Calculated properties

transition-state theory on optB88-vdW//r²SCAN+rVV10 predicts that the reaction Ru(tmm)(CO)3 → Ru(tmm)(CO)2* + CO (Ru(tmm)(CO)3 = tricarbonyl(trimethylenemethane)ruthenium) at a full inhibitor layer of 2,2,6,6-tetramethyl-3,5-heptanedione (enol) (bound by Hthd + NH2* → C11H19O2* + NH3; 1.7 per nm²), less one molecule per cell, on non-crystalline Si3N4 with 4.3 surface NH2 and 4.3 surface NH per square nanometer (1.16 nm² surface unit cell, gas-phase pressure of 10 Pa) (remark: not checked against measurements; its edge-sharing tetrahedra may be unusually reactive; one patch of a glass that a learned potential made; the reference layer relaxed to a lower form; the slab has a lower form; with estimated vibrations) has an Arrhenius activation energy referenced to the adsorbed state at 250 °C of 1.76 eV, a log10 of the surface reaction rate constant relative to the adsorbed state, k in s⁻¹, T = 250 °C of -3.5, a base-10 logarithm of the reverse rate coefficient in s⁻¹ at 250 °C of 7.6, an Ea,des of the gaseous product at 250 °C (Arrhenius) of 0.25 eV, a lg(k_des/s⁻¹) for gaseous product desorption, T = 250 °C of 11.9 and a decadic logarithm of the reaction probability per incident molecule at 250 °C of -12.9.
transition-state theory on optB88-vdW//r²SCAN+rVV10 predicts that the reaction SiHCl3 → SiCl3* + H* on dried non-crystalline SiO2 featuring exposed, strained Si sites and free OH groups at an areal density of 1.4 nm⁻² (1.45 nm² surface unit cell, gas-phase pressure of 10 Pa) (remark: r2SCAN+rVV10 missed its lab check on sticking probabilities; one patch of a glass that a learned potential made; the slab has a lower form) has an Arrhenius activation energy referenced to the adsorbed state at 250 °C of 0.80 eV, a log10 of the surface reaction rate constant relative to the adsorbed state, k in s⁻¹, T = 250 °C of 3.9, a base-10 logarithm of the reverse rate coefficient in s⁻¹ at 250 °C of -3.7 and a log10(forward TOF / s⁻¹) at 250 °C, without the back reaction of -1.8.
transition-state theory on rev-vdW-DF2//r²SCAN+rVV10 predicts that the reaction Ti(NMe2)4 → C8H23N4Ti* + H* (by C-H scission; Ti(NMe2)4 = tetrakis(dimethylamido)titanium) at a full inhibitor layer of acetic acid (bound by AcOH → C2H3O2* + ½ H2; 7.6 per nm²), less one molecule per cell, on clean Ru(0001) surface (1.57 nm² surface unit cell, gas-phase pressure of 10 Pa) (remark: not checked against measurements; with estimated vibrations) has an Arrhenius activation energy referenced to the adsorbed state at 250 °C of 1.26 eV, a log10 of the surface reaction rate constant relative to the adsorbed state, k in s⁻¹, T = 250 °C of -4.0 and a decadic logarithm of the reaction probability per incident molecule at 250 °C of -19.3.
transition-state theory on ωB97M-V//r²SCAN+rVV10 gives the reaction O-H* + AlMe3 → O-AlMe2* + CH4 (AlMe3 = trimethylaluminium) at a full inhibitor layer of bis(dimethylamino)dimethylsilane (bound by SiMe2(NMe2)2 + H* → SiC4H12N* + C2H7N; 1.8 per nm²) on amorphous Al2O3 surface with an OH density of 7.2 nm⁻² (1.11 nm² surface unit cell, gas-phase pressure of 10 Pa) (remark: not checked against measurements; one patch of a glass that a learned potential made; the slab has a lower form; with estimated vibrations) an Arrhenius activation energy referenced to the adsorbed state at 250 °C of 1.17 eV, a log10 of the surface reaction rate constant relative to the adsorbed state, k in s⁻¹, T = 250 °C of 1.9, a base-10 logarithm of the reverse rate coefficient in s⁻¹ at 250 °C of -9.1, an Ea,des of the gaseous product at 250 °C (Arrhenius) of 0.16 eV, a lg(k_des/s⁻¹) for gaseous product desorption, T = 250 °C of 11.5 and a decadic logarithm of the reaction probability per incident molecule at 250 °C of -2.2.